First-principles data

[Ru(C2H6O7P2)(H2O)4]⁺ dissolved in water (octahedral, doublet, ligand bound by 2 phosphoryl O, protonated at alcohol O and phosphoryl O ×2; ligand, in any protonation state: 1-hydroxyethane-1,1-diphosphonate) was studied in B3LYP-D4/C-PCM with no outer waters, where its shortest bond length from Ru to the ligand's phosphoryl O equals 2.011 Å, its longest bond length from Ru to the ligand's phosphoryl O equals 2.016 Å, its r_min(Ru–O_water) equals 2.061 Å and its longest Ru–OH2 bond length equals 2.099 Å.